First-principles data

At the B3LYP-D4/C-PCM level, the intermediate in the aqueous cleavage of the Si-H bond of Si(SiH3)(PH2)(OH)-H (a cluster model of silicon with phosphorus) by HF (3 further explicit waters, etchant at 1 mol/L, associative path; at this point: adduct) shows a r(Si–H_leaving) of 1.545 Å, a Si–F bond distance (new bond) of 1.804 Å and an angle θ between the newly formed bond and the bond to the leaving group (LG) of 175 degrees.

According to PBE0-D3(BJ)/SMD//B3LYP-D4 with no outer waters, the aqueous conversion of [Co(NH3)(OH)(H2O)4]⁺ (octahedral, quartet) to [Co(NH3)(OH)(H2O)2]⁺ (tetrahedral, quartet) (balanced by liquid water) (remark: not checked against measurements; a structure keeps a stray imaginary mode) has a ΔG° at 25 °C of -5.3 kJ/mol.

According to RPBE//r2SCAN+rVV10, the ligand transfer F* + BCl3 → Cl* + BFCl2, which hands Cl to a top La atom (originally bonded to 9 F) on LaF3(0001) (1.33 nm² cell) (remark: not checked against measurements) has an energy of adsorption before the reaction step (negative if bound) of -0.11 eV, a ΔEr from isolated reactants to desorbed products of -0.48 eV, an energy of the adsorbed product state with respect to the separated reactants of -0.25 eV and a desorption energy of the product molecule of -0.22 eV.

According to DFT (r2SCAN), a Ga atom (with a share of the trapped electrons; neighbours O at 1.86, 1.90 and 1.92 Å; nearest metal In at 2.59 Å; 2.45 Å from the defect) at interstitial H (charge -1; as a hydroxyl; nearest metals Zn at 2.3 Å, Ga at 2.5 Å, Ga at 2.5 Å, Zn at 2.6 Å and Zn at 2.8 Å) in amorphous In-Ga-Zn-O (In:Ga:Zn = 2:1:2) (remark: not checked against measurements; a learned potential made the glass; metals trap two of the electrons, and in HSE06 such forms are almost never as stable as charge +1; without the cell's charged background, about 0.2 eV higher per unit of positive charge; with the core hole its sign may differ) has an initial-state Ga 1s binding energy relative to the average for gallium in the defect-free film of 0.34 eV and a Ga 1s binding energy shift without final-state effects, relative to the same atom in the absence of the defect of 0.14 eV.

At the transition-state theory on PBE0-D3(BJ) level, the gas-phase reaction W(NtBu)2(OiPr)2 → W(NtBu)2H(OiPr) + Me2CO (remark: not checked against measurements) shows a log10 of the high-pressure-limit rate constant in s⁻¹ at 200 °C of -4.5, a log10 of the high-pressure-limit rate constant in s⁻¹ at 300 °C of -1.3 and a log10 of the high-pressure-limit rate constant in s⁻¹ at 400 °C of 0.9.

At the RPBE level, a defect pair of an interstitial hydrogen atom and a substitutional phosphorus dopant in Ge (at the measured lattice, charge 0, C3v symmetry, local vibrational mode: the 2nd highest of 4, a bend or wag of H across its bond to Ge, 2-fold degenerate) (remark: the structure may be metastable in r2SCAN) shows a harmonic wavenumber for a supercell of 64 lattice sites with single-k-point sampling of 691 cm-1.

According to ωB97M-V//ωB97X-D3(BJ), the gas-phase dissociative ionization e⁻ + Ru(dmbd)(CO) → Ru(CO)⁺ + dmbd + 2 e⁻ (dmbd: 2,3-dimethylbutadiene) (remark: not checked against measurements; far from the other functionals) has a thermodynamic energy threshold E_thr at 0 K of 9.92 eV.

At the HISS level, a calcium substitutional on aluminum in alpha-Al₂O₃ in No. 167 (net spin 2 μB at charge +1 and 1 μB at charge 0) (remark: the carrier changes its orbital on the way; such barriers missed their lab check, and real ones can be far lower) shows a Marcus barrier for valence-band hole capture by the 0 charge state of 0.05 eV.

According to optB88-vdW//rev-vdW-DF2, surface-bound NO on silicon-terminated C54-TiSi₂(111) (remark: the same calculation in rev-vdW-DF2 missed its lab check on binding energies) has a Gibbs free energy change on adsorption (harmonic) at 200 °C and 10 Pa of -1.41 eV, a Gibbs free energy change on adsorption (harmonic) at 300 °C and 10 Pa of -1.15 eV and a Gibbs free energy change on adsorption (harmonic) at 400 °C and 10 Pa of -0.89 eV.

According to HSE06-D3(BJ)//r2SCAN+rVV10 with a ωB97M-V cluster correction, the reaction H(g) + Cl* → HCl(g) (abstraction by a radical) at a surface Si atom on Cl-covered Si(001)-2×1, strained by −3.0% in its plane (2.22 nm² cell) (remark: r2SCAN+rVV10 missed its lab check on barriers) has a ΔE‡ (from the adsorbed state) of 0.53 eV, an apparent activation energy (TS relative to the separated reactants) of 0.54 eV, a ΔE‡_rev (adsorbed products) of 1.05 eV and an Ea,overall incl. desorption (largest energy increase from any state to a later one) of 0.54 eV.

At the B2GP-PLYP-D3(BJ)//ωB97X-D3(BJ) level, gaseous In(NHMe)3 (name: tris(methylamido)indium) (remark: not checked against measurements) shows an ionisation energy (vertical) of 8.07 eV, an IE_ad of 7.51 eV, an EA_ad of 0.51 eV and a VDE (anion) of 1.17 eV.

According to r2SCAN on r2SCAN+rVV10 geometries, a slab model of the orthorhombic Pbcn HfO₂ (110) surface (free-standing, 4 cation layers) (indexed on a 4.9 × 5.7 × 5.2 Å cell, with 3 H2O taken up on each face per 39 Å² cell) (remark: not checked against measurements; some molecules are loosely bound and turn easily; sensitive to the arrangement of H) has a magnitude of the vacuum potential step across the slab of 0.01 eV.